Q: What does r2SCAN ΔSCF give for a Ga atom (neighbours O at 1.79, 1.82, 1.94 and 2.06 Å; nearest metal Ga at 2.90 Å; 2.28 Å from the defect) at an O vacancy (charge +2; the missing O was bonded to 2 Ga and 1 Zn; nearest metals Zn at 1.6 Å, Ga at 2.3 Å, Ga at 2.3 Å, Ga at 2.6 Å and Ga at 3.2 Å) in InGaZnO₄ (amorphous) (remark: not checked against measurements; a learned potential made the glass; without the cell's charged background, about 0.2 eV higher per unit of positive charge)?
A: The Ga 2p XPS binding energy shift vs. the mean over Ga atoms in the defect-free film is 0.80 eV.

Task: estimate the HSE06 on r2SCAN+rVV10 geometries result for an unsupported (110) nanosheet comprising 5 cationic layers of c-HfO₂ (Fm-3m) (clean surface, symmetry-constrained) (remark: not checked against measurements; keeps its phase only while its symmetry is held; the k-mesh can miss a band edge).
Answer: mean electron affinity χ of the two faces, referenced to the bulk conduction band minimum 0.89 eV

Q: What does r2SCAN-D4//ωB97X-D3(BJ) give for gas-phase As(O)H₂ fragmenting into As(O)H and atomic hydrogen (remark: not checked against measurements)?
A: The ΔE_diss(0 K) is 1.85 eV.

Q: What does rev-vdW-DF2 give for the surface reaction SiF₂CH₃* → SiFCH₃* + F* on the Ni-terminated δ-Ni₂Si(100) surface (axes b < a < c) (remark: not checked against measurements)?
A: The reaction energy at infinite separation of the adsorbed species is 0.58 eV.

Q: What does rev-vdW-DF2 give for P substituting for one Nb atom at a depth of 1.2 Å in Si-terminated NbSi₂(101̄2) (P does not stay on-site when relaxed) (remark: this method missed its lab check on pure metals)?
A: The substitutional impurity formation energy (μ_P set by gaseous PH₃ minus 3/2 H₂, μ_Nb by bulk solid Nb) is 1.61 eV.

Q: What does optB88-vdW//rev-vdW-DF2 give for the Ir(111) surface reaction step IrCl₃(s) + Si(CH₃)₃(s) → IrCl₂(s) + SiCl(CH₃)₃(s), with (s) denoting an adsorbed surface species (remark: this method puts whole depositions too far uphill; a bond is so stretched that an adsorbate may be little more than its pieces)?
A: The reaction energy at infinite separation of the adsorbed species is 0.36 eV.

Q: What does LC-ωPBE-D3(BJ)/SMD//B3LYP-D4 with no outer waters give for the aqueous equilibrium [Hg(NH3)5]²⁺ + NH3 ⇌ [Hg(NH3)6]²⁺ (remark: the same calculation in ωB97M-V/SMD missed its lab check; the method's mean absolute error on like measurements is 8.8 log units)?
A: The common logarithm of the equilibrium binding constant at 25 °C is -2.9.

Task: estimate the transition-state theory on r2SCAN+rVV10 result for TiCl4 adsorbed on a full inhibitor layer of acetic acid (bound by AcOH → C2H3O2* + ½ H2; 5.6 per nm²) on clean TiN(100) surface (supercell area of 1.78 nm²) (remark: not checked against measurements; the adsorbed precursor is ionized, so this holds only at about one per cell; with estimated vibrations).
Answer: Arrhenius activation energy Ea,des for desorption of the intact molecule, T = 250 °C 0.66 eV, log10 of the pre-exponential factor for molecular desorption in s⁻¹ at 250 °C 16.2, lg(k_des/s⁻¹), molecular desorption, T = 150 °C 8.2, lg(k_des/s⁻¹), molecular desorption, T = 250 °C 9.8 and lg(k_des/s⁻¹), molecular desorption, T = 350 °C 10.8

Task: estimate the CCSD(T)//ωB97X-D3(BJ) result for gas-phase MnO₂Cl fragmenting into MnOCl and atomic oxygen (remark: not checked against measurements; some of this molecule's thresholds have a large triples correction; a ground state's spin is unsure; spin-contaminated).
Answer: ΔE_diss(0 K) 4.16 eV

Q: What does scalar-relativistic MP2 give for an isolated pair of neutral Mo and Lu atoms (lowest electronic state found, head-on collision, by centre-of-mass energy) (remark: not checked against measurements)?
A: The distance of closest approach at 100 eV is 1.139 Å, the distance of closest approach at 300 eV is 0.925 Å, the distance of closest approach at 1000 eV is 0.698 Å and the distance of closest approach at 3000 eV is 0.517 Å.

Task: estimate the ωB97M-V//r2SCAN+rVV10 result for the ligand transfer F* + TiCl4 → Cl* + TiFCl3, which hands Cl to a top Al atom (originally bonded to 3 O and 3 F) on fluorine-passivated α-Al₂O₃(0001) with 15.3 fluorine atoms per nm² (cell area 1.37 nm²) (remark: r2SCAN+rVV10 missed its lab check on barriers; a surface atom is also pulled from its site).
Answer: reaction barrier with respect to the adsorbed reactant 2.43 eV, transition-state energy vs. reactants at infinite separation 2.06 eV and reverse activation energy from the adsorbed products 0.74 eV

Q: What does PBEsol give for 6.25 cat.% Gd + 3.12 cat.% Ce co-doped tetragonal ZrO₂ (P42/nmc) with compensating O vacancies on 1.56% of O sites (no applied stress, one SQS realization with cell contents Zr₂₉Gd₂CeO₆₃) (remark: not checked against measurements)?
A: The shortest edge length of the pseudo-cubic unit cell is 5.104 Å, the intermediate axis length of the pseudocubic unit cell is 5.116 Å and the longest pseudocubic lattice constant is 5.163 Å.

Task: estimate the r2SCAN result for an unsupported nanowire of diameter 0.6 nm with its axis along [110], made of W (space group Im3̄m) (8-atom repeat unit) (remark: this method missed its lab check on elements' work functions; magnetic here, unlike the bulk, perhaps spuriously).
Answer: WF 4.23 eV

Q: What does r2SCAN+rVV10 on rescaled PBEsol geometries give for silver as a solute on the (111) face of Pt (space group Fm3̄m) ((332) vicinal, no reconstruction, step B (close-packed, triangular microfacet), 12.8 Å terraces, 1 Ag/8.3 Å of step) (remark: not checked against measurements)?
A: The step binding energy (most stable step site vs. most stable terrace site, positive if the step is favored) is 0.27 eV, the shift in step-edge energy per unit length for terrace-to-step transfer of silver is -33 meV/Å, the log10 of the step-to-terrace site occupancy ratio (most stable site of each, dilute Boltzmann estimate at 25 °C) is 4.6, the log10 of the step-to-terrace site occupancy ratio (most stable site of each, dilute Boltzmann estimate at 200 °C) is 2.9 and the log10 of the step-to-terrace site occupancy ratio (most stable site of each, dilute Boltzmann estimate at 400 °C) is 2.0.

Task: estimate the LAK ΔSCF on r2SCAN geometries result for an O atom (neighbours Ga at 1.86 Å (which has 4 O), Ga at 1.88 Å (4 O), Ga at 1.89 Å (4 O)) in amorphous oxide with a metal composition of In:Ga:Zn = 1:3:2 (undefected host, quenched structure no. 4) (remark: not checked against measurements; a learned potential made the glass).
Answer: O 1s XPS binding energy shift vs. the mean over O atoms in the defect-free film 0.95 eV

Task: estimate the rev-vdW-DF2 result for MoCp(CO)2(NO) adsorbed on Mo(110) (remark: some starts fell apart, so it may be short-lived).
Answer: longest C-O bond length in the adsorbate 1.36 Å, d(Mo–N) in the adsorbate 2.00 Å and d(N–O) in the adsorbate 1.48 Å

Q: What does B3LYP-D4/C-PCM give for transition state 2 of the Si(NHSiH₃)F₂-NHSiH₃ + OH⁻ reaction in water (Si-N cleavage, silicon nitride cluster model) (3 further explicit waters, etchant at 1 mol/L, associative path; at this point: H transfer)?
A: The Si(central)–N(leaving) bond length is 1.907 Å and the abs(ν_imag) is 887 cm⁻¹.

Q: What does ωB97M-V//ωB97X-D3(BJ) give for I⁺ fragment ion production via e⁻ + GeFI₃ → GeFI₂ + I⁺ + 2e⁻ in the gas phase (remark: not checked against measurements)?
A: The thermochemical threshold Eth(0 K) is 12.63 eV.

Task: estimate the transition-state theory on r2SCAN+rVV10 result for H2O adsorbed on a full inhibitor layer of trichloro(propyl)silane (bound by Si(nPr)Cl3 → SiC3H7Cl2* + Cl*; 2.0 per nm²) on clean Cu(111) (cell footprint 1.48 nm², gas pressure set to 10 Pa) (remark: this method missed its lab check on layers' densities and losses; includes a rearrangement of the surface).
Answer: log10 θeq of the intact molecule at 250 °C, neglecting reactions -8.6

Q: What does r2SCAN+rVV10 give for the reaction PH2* + H* → PH* + H2(g) (elimination from an adsorbed fragment; the group's H leaves with the other site's H, and its P atom bonds to that site) at the two atoms of one dimer (Si-PH2 and Si-H) on H/Si(001)-(2×1), H-covered everywhere but the reaction site (surface supercell of 2.36 nm²) (remark: not checked against measurements; a spin crossing wasn't calculated)?
A: The activation energy Ea is 2.45 eV and the reverse activation energy from the adsorbed products is 1.37 eV.

Task: estimate the HSE06 result for Y on Mg's site in MgO (space group Fm-3m) (with the pure elements as reservoirs) (remark: a lower state may be missing; a hybrid suits this metal reservoir poorly; not checked against measurements).
Answer: formation energy ΔEf with the Fermi level at the center of the bandgap -0.53 eV, most stable charge state with the Fermi level at midgap 1 e and formation energy (charge +1, Fermi level at VBM) -3.80 eV

Q: What does HSE06 on r2SCAN+rVV10 geometries give for a freestanding Hf₀.₅Zr₀.₅O₂ membrane with (101) faces and 6 cation layers, derived from the polar oIII polymorph (Pca2_1) (polar axis: c, ordering: alternate Hf/Zr planes, supercell: 1×2, O²⁻ transferred from negative to positive face: 1 per 74 Å²) (remark: not checked against measurements; the k-mesh can miss a band edge)?
A: The ionization potential of the positively poled surface is 7.45 eV, the ionization energy of the negative polar surface is 6.80 eV, the electron affinity E_vac − EC on the side with positive bound polarization charge is 2.48 eV, the EA (negative polar face) is 1.82 eV and the calculated band gap Eg (counting any surface states) is 5.0 eV.

Task: estimate the r2SCAN result for Hᵢ migration in cubic BAs (path: the lowest for long-range travel, charge -1) (remark: not checked against measurements).
Answer: Em(ΔV/V0 = -1.5%, hydrostatic strain) 0.997 eV, Em(ΔV/V0 = +1.5%, hydrostatic strain) 0.985 eV, activation energy for migration in the most favorable orientation, (001) biaxial strain of -2% 0.823 eV, activation energy for migration in the most favorable orientation, (001) biaxial strain of +2% 0.838 eV, migration energy at -1% strain under uniaxial stress along [110], most favorable orientation 0.944 eV and migration energy at +1% strain under uniaxial stress along [110], most favorable orientation 0.881 eV

Q: What does PBEsol on r2SCAN+rVV10 geometries give for TiO₂ (anatase, 8 f.u.) with Ga on 1 of the Ti sites and Cl on 1 of the O sites (lowest-energy configuration found, zero stress, space group P1, axes of the ideal anatase cell with a ≤ b) (remark: this method missed its lab check)?
A: The ε∞ along a is 5.98, the bb component of the electronic dielectric tensor is 5.28 and the cc component of the high-frequency dielectric tensor ε∞ is 5.57.